Computed values

Crystal  Symmetry  Method  Result  expt.
La2NCl3  Ibam  DFT (PBE)  ρ 4.39 g/cm3; cohesion energy 5.25 eV atom⁻¹  -
Dy2AlGe2  P4/mbm  DFT (r2SCAN)  ρ 7.94 g/cm3; energy above the lowest-energy combination of other phases 18 meV/atom; density of states at the Fermi level 0.33 per eV per atom  -
HfPdAl  P-62c  DFT (r2SCAN)  ρ 9.99 g/cm3; energy above the lowest-energy combination of other phases -38 meV/atom; cohesion energy 5.45 eV atom⁻¹; density of states at the Fermi level 0.41 per eV per atom  -
Li3BaMg  C2  DFT (r2SCAN)  ρ 2.01 g/cm3; cohesion energy 1.70 eV atom⁻¹  -
Fe3Pd  P4/mmm  DFT (r2SCAN)  ρ 8.81 g/cm3; cohesion energy 4.53 eV atom⁻¹; density of states at the Fermi level 0.56 per eV per atom  -
bridgmanite (MgSiO3)  Pnma  DFT (r2SCAN)  ρ 4.10 g/cm3; energy above the lowest-energy combination of other phases 201 meV/atom; cohesion energy 5.85 eV atom⁻¹  density = 4107 kg/m³ (perovskite, 290 K, high-pressure phase, value at zero pressure)
La4Rh3  I-43d  DFT (PBE)  ρ 7.84 g/cm3; energy above the lowest-energy combination of other phases -16 meV/atom; cohesion energy 5.55 eV atom⁻¹; density of states at the Fermi level 0.74 per eV per atom  -
YNiZn  P63/mmc  DFT (r2SCAN)  ρ 6.43 g/cm3; cohesion energy 3.80 eV atom⁻¹; density of states at the Fermi level 0.626 per eV per atom  -